First-principles data

Zr2At3Cl3 (Amm2)
functional: r²SCAN+rVV10 shifted to the HSE06 gap
direct absorption at 589 nm: 13 per μm

AuAmBr6 (C2/m)
functional: r²SCAN+rVV10 shifted to the HSE06 gap
direct absorption at 589 nm: 6.3 per μm

monoclinic Sr3BiMn2Ti2O12 (C2/m)
functional: r²SCAN+U shifted to the HSE06 gap
direct absorption at 589 nm: 32 per μm
efficiency of an ideal solar cell 0.5 μm thick by direct absorption: 19.4 %

orthorhombic TlBiSeCl2 (Cmcm)
functional: r²SCAN+rVV10 shifted to the HSE06 gap
direct absorption at 589 nm: 57 per μm

monoclinic Cs2CrRhS4 (C2/c)
functional: r²SCAN+rVV10 shifted to the HSE06 gap
direct absorption at 589 nm: 17 per μm

triclinic YAl6Si18O2N30 (P1)
functional: r²SCAN shifted to the HSE06 gap
direct absorption at 589 nm: 4.4 per μm

orthorhombic K3AuGe4 (Pmmn)
functional: r²SCAN shifted to the HSE06 gap
direct absorption at 589 nm: 30 per μm

KIrIO6 (P312)
functional: r²SCAN shifted to the HSE06 gap
direct absorption at 589 nm: 14 per μm

orthorhombic RbNaNiP2 (Cmcm)
functional: r²SCAN shifted to the HSE06 gap
direct absorption at 589 nm: 5.9 per μm
efficiency of an ideal solar cell 0.5 μm thick by direct absorption: 21.4 %

orthorhombic SnSe (Cmcm)
functional: r²SCAN+rVV10 shifted to the HSE06 gap
direct absorption at 589 nm: 7.5 per μm

monoclinic BaMo2O3(PO4)(P2O7) (Cc)
functional: r²SCAN+U shifted to the HSE06 gap
direct absorption at 589 nm: 4.3 per μm

triclinic AgSeO3 (P-1)
functional: r²SCAN+rVV10 shifted to the HSE06 gap
direct absorption at 589 nm: 58 per μm

C17H16N4 (Pc)
functional: r²SCAN+rVV10 shifted to the HSE06 gap
direct absorption at 589 nm: 61 per μm
efficiency of an ideal solar cell 0.5 μm thick by direct absorption: 13.2 %

RbErSnTe3 (P21/m)
functional: r²SCAN+rVV10 shifted to the HSE06 gap
remark: 4f levels left out
direct absorption at 589 nm: 20 per μm

rhombohedral Na5AuSb2 (R-3m)
functional: r²SCAN+rVV10 shifted to the HSE06 gap
direct absorption at 589 nm: 23 per μm

triclinic C24H18N6 (P-1)
functional: r²SCAN+rVV10 shifted to the HSE06 gap
direct absorption at 589 nm: 0.53 per μm

trigonal WMoSeS3 (P3m1)
functional: r²SCAN+rVV10 shifted to the HSE06 gap
direct absorption at 589 nm: 5.4 per μm

LiAg2IBr6 (P1)
functional: r²SCAN+rVV10 shifted to the HSE06 gap
direct absorption at 589 nm: 33 per μm

triclinic C28H32O4S2 (P-1)
functional: r²SCAN+rVV10 shifted to the HSE06 gap
direct absorption at 589 nm: 13 per μm
efficiency of an ideal solar cell 0.5 μm thick by direct absorption: 23.8 %

hexagonal WMo3Se2S6 (P-6m2)
functional: r²SCAN+rVV10 shifted to the HSE06 gap
direct absorption at 589 nm: 7.3 per μm

orthorhombic Cs2CrVS4 (Fddd)
functional: r²SCAN+rVV10 shifted to the HSE06 gap
direct absorption at 589 nm: 14 per μm

triclinic Ba2PaOsO8 (P-1)
functional: r²SCAN shifted to the HSE06 gap
direct absorption at 589 nm: 11 per μm

SrAlRuO6 (P312)
functional: r²SCAN shifted to the HSE06 gap
direct absorption at 589 nm: 7.7 per μm

rhombohedral PbY2Br2 (R-3m)
functional: r²SCAN+rVV10 shifted to the HSE06 gap
direct absorption at 589 nm: 19 per μm